DFT results

| Formula | Space group | System | Functional | Result |
|---|---|---|---|---|
| zincite (zinc(II) oxide) | - | substitutional scandium impurity at the zinc site, in the q = +1 charge state | HSE | Sc–O interatomic distance (3 closest O neighbours) 1.99 Å; longitudinal force constant ΦL(Sc–O) for the 3 O atoms nearest to Sc 10.6 eV/Å²; distance between Sc and its 4th closest O neighbour 2.00 Å; Sc–O stretching force constant for the 4th nearest O atom 9.7 eV/Å² |
| IGZO (ZnInGaO4) | R3m, no. 160 | substitutional scandium impurity at the gallium site, modeled as ordered, uncharged defect | r²SCAN | Sc–O interatomic distance (3 closest O neighbours) 2.01 Å; longitudinal force constant ΦL(Sc–O) for the 3 O atoms nearest to Sc 9.2 eV/Å²; 4th to 5th shortest Sc–O interatomic distance 2.07 Å; Sc–O stretching force constant for the 4th to 5th nearest O atoms 5.3 eV/Å² |